{"compound": "LiTl2CrF6", "space_group": "P-3m1", "system": "(0001) surface", "method": "r²SCAN", "remark": "may be polar", "surface energy [J/m2]": 0.50}
{"compound": "MgCdSi2As2P2", "space_group": "P1", "method": "DD-r²SCANH with spin-orbit coupling", "calculated band gap [eV]": 2.08}